Calculated properties

crystal; space group; system; theory; remark; result
NiCuAl2(110) surface; P4/mmm; 10.4-Å-thick slab; revPBE; doubtful: it includes the strain energy of another functional's geometry; surface energy 1.14 J/m²
Cd2Br3Cl; Fmm2; -; PBE+D3(BJ); -; electron effective mass 0.32 electron masses
CaCo2As2; -; (101) slab, thickness ≈ 11 Å, indices referred to the ordered cell, Ge substituted for the outermost As; rVV10; -; density of states within about 0.2 eV of the Fermi level 0.841 states/eV per atom
Heusler LiAg2In(110) surface; -; 9.4-Å-thick slab; PBE; -; work function 3.96 eV
NbVO5; Pmn21; (100) surface, 9.3 Å film; PET-MAD-S 1.6+D3(BJ) (machine-learned potential); -; surface energy 0.81 J/m²
MgAu2PbSn2; R3m; Bi dopant on a Pb site (Bi_Pb), 1/4 substitution; LDA; doubtful: it includes the strain energy of another functional's geometry; substitution energy 0.03 eV
α-LiAlO2; R-3m; neutral Al vacancy, 28-atom cell; PBEsol; -; "net spin moment of the cell 3 μB; largest spin moment on one atom 0.335 μB"
In3Ga5As8; Cm; -; MACE-MPA-0 (machine-learned potential); -; volume 25.9 Å³ per atom
W2Cr2P3N; P3m1; -; PET-OMat-S (machine-learned potential); -; "shear modulus (Hill average) 105.9 GPa; Young's modulus (Hill average) 265.8 GPa; elastic constant C11 275.3 GPa; elastic constant C12 85.15 GPa; elastic constant C13 143.2 GPa; elastic constant C33 382.5 GPa"
ScAg; -; (110) slab, approximately 10 Å thick; PBEsol; -; density of states within about 0.2 eV of the Fermi level 1.081 states/eV per atom
AgCuBr2; R3m; Hg dopant on an Ag site (Hg_Ag), 1/7 substitution; PBE+D4; -; "net spin moment of the cell 0.907 μB; largest spin moment on one atom 0.122 μB"
3C-SiC; -; In dopant on a Si site (In_Si), 1/27 substitution; PBE+D3; doubtful: the moment doesn't fit the electron count, so bands are partly filled on this k-mesh; "net spin moment of the cell 0.724 μB; largest spin moment on one atom 0.056 μB"
PtNi3(110) surface; P4/mmm; 5.6-Å-thick slab; PBEsol; -; work function 5.27 eV
MgZnSe2(11-20) surface; P3m1; 6.1-Å-thick slab; PBEsol; -; "mean distance to the nearest neighbour 2.431 Å; distance between the film's outermost nuclei 4.489 Å; shortest distance between two atoms 2.363 Å"
ZrSnS2Se2; Pm; -; PBE+D3(BJ); -; "lattice constant a 5.905 Å; lattice constant b 3.697 Å; lattice constant c 6.559 Å"
MgHg2; -; (001) slab, film thickness ~14 Å, plane indexed on the ordered lattice; PBEsol; -; density of states within about 0.2 eV of the Fermi level 0.385 states/eV per atom